First-principles data

Formula & Space group & Theory & Remark & net magnetization [μB/atom] \\
\hline
ZrGeO3 & P21/c & DFT-r2SCAN & - & 0.0 \\
cubic TiS2 & - & r²SCAN+rVV10 & - & 0.0 \\
MoHg6P13Te & P-3 & r²SCAN+rVV10 & - & 0.0 \\
PbY8In7O24 & No. 2 & r²SCANh & - & 0.0 \\
Ca3HfSi2O9 & P21/c & DFT-r2SCAN & - & 0.0 \\
OsC3O3Cl2 & No. 144 & DFT-r2SCAN & - & 0.0 \\
Fe4Co3Ru & No. 166 & DFT-r2SCAN & - & 2.3 \\
Ta2WC3 & P-6m2 & DFT-r2SCAN & - & 0.0 \\
YbAl2GeTe5 & No. 160 & r²SCAN+D4 & the magnetic order is undecided & 0.0 \\
Sr9Bi2Te6 & No. 14 & r²SCAN+rVV10 & - & 0.0 \\
CrTiTaO6 & Cmm2 & r²SCAN+U & - & 0.0 \\
LiBeSb & No. 216 & r²SCAN+rVV10 & - & 0.0 \\